First-principles data

- tetragonal NiIr3Si2 (110) surface (P-4m2, no. 115), nonmagnetic calculation: r²SCAN work function 5.00 eV
- trigonal ZnBe2N2 (01-11) surface (P-3m1, no. 164): r²SCAN surface energy 0.83 J/m2
- tetragonal K8Tl3Ta2O6F9 (I4/mmm, no. 139): r²SCAN formation energy -2.68 eV/atom
- cubic Mg5Sn3P6Te2 (110) surface (I-43m, no. 217): r2SCAN+rVV10 surface energy 0.83 J/m2
- cubic CsGe (P-43n, no. 218): r²SCAN formation energy -0.32 eV/atom
- Ba2CuGaS4 (I-4), (100) surface: r²SCAN surface energy 0.40 J/m2
- monoclinic La12NiBi6Se5 (132) surface (C2/m, no. 12): RPBE adsorption energy of N by RPBE -1.74 eV
- orthorhombic K3SeF (001) surface (Pnma, no. 62): r²SCAN surface energy 0.28 J/m2
- tetragonal Y4Te4S (I4/m, no. 87): r²SCAN net magnetic moment 0.00 μB/atom
- Th3Bi (P4/nmm), no spin: r²SCAN formation energy -0.24 eV/atom
- Sr6Zn2As2Se5 (R-3m): r2SCAN+rVV10 volume 27.5 Å³/atom
- Ge7SiO16 (Fmmm): r²SCAN hole self-trapping energy 0.26 eV, depth of the self-trapped hole's level 1.16 eV
- tetragonal CoVO4 (I41md, no. 109): r2SCAN+U formation energy -1.77 eV/atom
- tetragonal Nd2ScSi2 (P4/mbm, no. 127): r²SCAN formation energy -0.78 eV/atom
- hexagonal ErPt2Ga (10-13) surface (P63/mmc, no. 194): r²SCAN work function 3.96 eV
- NaGaSi2O6 (I41/a): r²SCAN density 2.97 g/cm³, energy above competing phases 42 meV/atom, cohesive energy 5.68 eV/atom
- triclinic CsGaH3 (P-1, no. 2), neutral vacant gallium site: r²SCAN change of the net moment by a vacancy 1 μB
- γ-NaAlO2: r²SCAN net magnetic moment 0.00 μB/atom
- cubic ZrAuIn (F-43m, no. 216): r²SCAN density 9.90 g/cm³, energy above competing phases -75 meV/atom, cohesive energy 4.45 eV/atom
- cubic Ta4FeCo3Ge4 (P-43m, no. 215): r²SCAN bulk modulus 200 GPa
- triclinic Cu2Ni2VW3O16 (P1, no. 1): r²SCAN volume 10.3 Å³/atom
- trigonal Pd3AgAu5 (P31m, no. 157): r²SCAN formation energy -0.08 eV/atom
- Zr3Si5Se2 (I4/mmm): a learned potential, on a structure that the potential relaxed and DFT didn't volume by a learned potential, on a structure that it relaxed and DFT didn't 17.16 Å³ per atom, formation energy by a learned potential, on a structure that it relaxed and DFT didn't -0.682 eV per atom, energy above rivals by a learned potential, on a structure that it relaxed and DFT didn't 248 meV per atom
- Ra4CuAsS3 (P4/nmm): r²SCAN formation energy -1.71 eV/atom
- Bi2Se (P-3m1), (0001) surface: r2SCAN+D4 work function 4.41 eV
- SrLaCuGaO5 (Cm): r²SCAN formation energy -2.50 eV/atom
- Cs2Nb3F9 (C2/m): r2SCAN+rVV10 net magnetic moment 0.00 μB/atom
- rhombohedral NaLiPt4Al8 (R-3m, no. 166): r²SCAN density 7.02 g/cm³, energy above competing phases 24 meV/atom, cohesive energy 4.73 eV/atom, states at Fermi level 0.35 per eV per atom
- rhombohedral HfTi2In2C2 (R-3m, no. 166): r2SCAN, with faces that a learned potential relaxed and DFT didn't formation energy of a 5 nm particle, from slabs that a learned potential relaxed and DFT didn't -0.544 eV per atom
- trigonal NaB3As (P-3m1, no. 164): r²SCAN net magnetic moment 0.00 μB/atom
- CoCdGe (P4/nmm): r²SCAN formation energy 0.07 eV/atom
- hexagonal Zr2GaN (21-30) surface (P63/mmc, no. 194): r²SCAN work function 3.08 eV